First-principles data

β-Ga2O3, complex of substitutional carbon on the oxygen site and substitutional carbon on the oxygen site (CO–CO), ground-state configuration in each charge state by DFT-HSE06 (remark: the supercell may bias an open shell's anisotropy; not checked against measurements) => algebraically smallest eigenvalue of Pij, the elastic dipole tensor, in the -1 charge state with EF at the valence-band edge (positive if the crystal expands) 0.5 eV, middle of the three eigenvalues of the elastic dipole P, charge state q = -1, Fermi level pinned at the VBM, P > 0 for expansion 12.1 eV, largest principal elastic dipole component, q = -1, Fermi level referenced to and set at the VBM (positive sign for lattice dilation) 12.9 eV
SiClF3_ads → SiF3_ads + Cl_ads on silicon-terminated Mo5Si3(110) by harmonic transition-state theory on optB88-vdW//rev-vdW-DF2 (remark: the same calculation in rev-vdW-DF2 missed its lab check on barriers) => log10 k_fwd (s⁻¹) at 200 °C 6.3, log10 k_fwd (s⁻¹) at 300 °C 7.2, log10 k_fwd (s⁻¹) at 400 °C 7.9, 300 °C reverse rate constant per site at unit coverages, log10(k/s⁻¹) -3.8, log10 of the probability of reaction per surface impingement from the gas at 300 °C -5.6
amorphous SiO2 with one OH group per six Si atoms (Si36O75H6 model), reaction Si-OH + NH3 → Si-NH2 + H2O of one molecule with one Si-OH bond, one representative site: d(Si–O) = 1.61 Å, ∠Si–O–H = 119°, attacked Si neighbors 4 O, leaving O neighbors 1 H + 1 Si by r2SCAN on r2SCAN+rVV10 geometries (remark: barely checked against measurements; the glass is a bond-switching model; probably about 0.2 eV too low, to judge by coupled cluster on molecules) => reaction barrier measured from the free molecule and the empty glass 1.48 eV, activation energy relative to the molecule's lowest-energy state next to the bond 1.71 eV
4H-SiC (space group P6_3mc), sodium interstitial (Na_i), lowest-energy state along the hop path by DFT-PBEsol (remark: not checked against measurements) => relaxation volume ΔV_rel of the +1 charge state, Fermi energy at the valence band edge 11.3 Å3, trace of the relaxation volume tensor for q = +1, EF at the CBM 11.5 Å3
single Cr atom on suspended single-layer 1T-HfSe2 with one V_Se in the top face by r2SCAN+rVV10 (remark: this method missed its lab check) => E_bind at the most favourable binding site, free-atom reference, positive when bound 2.45 eV, relative energy of the deepest site (zero: Cr atom in its bulk) 1.30 eV, energy of the lowest-energy site referenced to the adatom on the pristine sheet -0.27 eV
gas-phase reaction BH2(OMe) → BH(OMe) + H by CCSD(T)//PBE0-D3(BJ) (remark: not checked against measurements) => bond-breaking enthalpy at 298 K 435.6 kJ/mol
free pair of neutral hydrogen and osmium atoms, vs. Ecm, classical scattering on the repulsive part of V(r), lowest state found by scalar-relativistic MP2 (remark: not checked against measurements; less sure, as one determinant describes the pair poorly) => transport cross section at 1000 eV 0.229 Å², transport cross section at 3000 eV 0.0847 Å²
the gas-phase reaction PMe2(tBu) → PMe2 + tBu by a collision-limit estimate on CCSD(T)//PBE0-D3(BJ) (remark: not checked against measurements) => upper limit of log10 k∞ (k∞ in s⁻¹) at 200 °C -10.5, upper limit of log10 k∞ (k∞ in s⁻¹) at 300 °C -5.1, upper limit of log10 k∞ (k∞ in s⁻¹) at 400 °C -1.4
wurtzite GaN (space group P63mc), Ag on Ga's site, net spin 2 μB at charge 0 and 1 μB at charge -1 by DD-r2SCAN + one-dimensional multiphonon theory with HSE06 coupling (remark: from an extrapolated curve; other routes probably dominate; such values missed their lab check badly, and real capture can be far faster) => hole trapping cross-section at room temperature, direct multiphonon mechanism, trap charge -1 before capture 5.1e-19 cm²
amorphous oxide with a metal composition of In:Ga:Zn = 2:1:2, In atom (neighbours O at 2.12, 2.16, 2.18, 2.19, 2.20 and 2.24 Å; nearest metal In at 3.14 Å; 5.31 Å from the defect) at an O vacancy (charge +1; the missing O was bonded to 1 In and 3 Zn; nearest metals In at 2.2 Å, Zn at 2.2 Å, Zn at 2.3 Å, Zn at 2.5 Å and Zn at 3.7 Å) by HSE06 on r2SCAN geometries (remark: a learned potential made the glass; it may ionize in a larger cell; this form is never the stable one in HSE06) => local s spin magnetization inside the PAW sphere 0.004 electrons, on-site p spin magnetisation within the PAW radius 0.000 electrons, nd↑ − nd↓ in the atom's PAW sphere 0.000 electrons
4H-SiC (P63mc) with B on 0.781% of the Si sites (3.8×10²⁰ cm⁻³), periodic array of neutral dopants, site beside 4 C (hexagonal), at the undoped r2SCAN lattice, site symmetry 3m, no spin-orbit coupling by DFT-r2SCAN (remark: the same calculation in HSE06 missed its lab check; another form is close in energy, and other methods may prefer it) => computed Eg(charged) − Eg(neutral) for the undoped host with as many holes in jellium 0.010 eV, m*h,opt of the undoped host at matched carrier density with jellium compensation 1.19 m0, bare plasma energy of the undoped host with the same number of holes in jellium 0.662 eV
gas-phase reaction CoF → Co + F by a collision-limit estimate on ωB97M(2)//PBE0-D3(BJ) (remark: not checked against measurements) => upper limit of log10 k∞ (k∞ in s⁻¹) at 200 °C -31.4, upper limit of log10 k∞ (k∞ in s⁻¹) at 300 °C -23.2, upper limit of log10 k∞ (k∞ in s⁻¹) at 400 °C -17.5